CaHfIrO6 (space group P-31c); r²SCAN; electron DOS effective mass 4.6 m_e; effective density of states in the conduction band at 300 K 2.5e+20 cm⁻³; energy of the next same-spin conduction band above the lowest conduction band 0.00 eV; m_h 4.5 m_e; valence-band density-of-states effective mass 4.3 m_e; N_V (300 K) 2.2e+20 cm⁻³
I6 Ti1 U1 (space group C2/m); r2SCAN+U+rVV10; electron DOS effective mass 3.5 m_e; effective density of states in the conduction band at 300 K 1.6e+20 cm⁻³; energy of the next same-spin conduction band above the lowest conduction band 0.23 eV; energy separation to the opposite-spin conduction band minimum 1.18 eV; m_h 5.2 m_e; valence-band density-of-states effective mass 2.8 m_e
Rb2Tl2CdF6 (space group C2/m); r²SCAN; electron DOS effective mass 0.56 m_e; effective density of states in the conduction band at 300 K 1.1e+19 cm⁻³; energy difference between the first and second conduction bands 0.54 eV; m_h 2.8 m_e; valence-band density-of-states effective mass 3.0 m_e; N_V (300 K) 1.3e+20 cm⁻³
herbertsmithite (Cu3Zn(OH)6Cl2); r²SCAN; electron DOS effective mass 12 m_e; effective density of states in the conduction band at 300 K 1.1e+21 cm⁻³; energy of the next same-spin conduction band above the lowest conduction band 0.17 eV; m_h 8.6 m_e; valence-band density-of-states effective mass 7.7 m_e; N_V (300 K) 5.3e+20 cm⁻³
CaVSb2O8 (space group Cmmm); r2SCAN+U; electron DOS effective mass 0.59 m_e; effective density of states in the conduction band at 300 K 1.1e+19 cm⁻³; energy of the next same-spin conduction band above the lowest conduction band 0.58 eV; m_h 13 m_e; valence-band density-of-states effective mass 13 m_e; N_V (300 K) 1.2e+21 cm⁻³
Sr3SeF3 (space group R-3); r²SCAN; electron DOS effective mass 1.7 m_e; effective density of states in the conduction band at 300 K 5.5e+19 cm⁻³; energy difference between the first and second conduction bands 0.49 eV; m_h 3.9 m_e; valence-band density-of-states effective mass 10 m_e; N_V (300 K) 8.3e+20 cm⁻³
ordered PbBr0.5Cl1.5 (space group P3m1); r2SCAN+rVV10; electron DOS effective mass 0.80 m_e; effective density of states in the conduction band at 300 K 1.8e+19 cm⁻³; energy difference between the first and second conduction bands 0.07 eV; m_h 2.6 m_e; valence-band density-of-states effective mass 6.0 m_e; N_V (300 K) 3.6e+20 cm⁻³
SrNbSbO6 (space group P-31c); r²SCAN; electron DOS effective mass 1.7 m_e; effective density of states in the conduction band at 300 K 5.8e+19 cm⁻³; energy difference between the first and second conduction bands 0.00 eV; m_h 6.8 m_e; valence-band density-of-states effective mass 11 m_e; N_V (300 K) 9.3e+20 cm⁻³
cryolite-type sodium hexafluorovanadate(III); r2SCAN+U; electron DOS effective mass 34 m_e; effective density of states in the conduction band at 300 K 5.1e+21 cm⁻³; energy of the next same-spin conduction band above the lowest conduction band 0.00 eV; energy separation to the opposite-spin conduction band minimum 1.23 eV; valence-band density-of-states effective mass 24 m_e; N_V (300 K) 2.9e+21 cm⁻³
Ba2 Cr1 Nb1 S6 (space group C2/m); r²SCAN; electron DOS effective mass 1.7 m_e; effective density of states in the conduction band at 300 K 5.5e+19 cm⁻³; energy of the next same-spin conduction band above the lowest conduction band 0.15 eV; m_h 1.4 m_e; valence-band density-of-states effective mass 2.0 m_e; N_V (300 K) 7.3e+19 cm⁻³
chalcanthite (CuSO4·5H2O); r2SCAN+rVV10; electron DOS effective mass 14 m_e; effective density of states in the conduction band at 300 K 1.3e+21 cm⁻³; energy of the next same-spin conduction band above the lowest conduction band 0.11 eV; energy separation to the opposite-spin conduction band minimum 3.08 eV; m_h 35 m_e; valence-band density-of-states effective mass 11 m_e
Ga1 O24 P6 Sb3 (space group R3); r²SCAN; electron DOS effective mass 0.72 m_e; effective density of states in the conduction band at 300 K 1.5e+19 cm⁻³; energy difference between the first and second conduction bands 0.71 eV; m_h 8.5 m_e; valence-band density-of-states effective mass 11 m_e; N_V (300 K) 9.2e+20 cm⁻³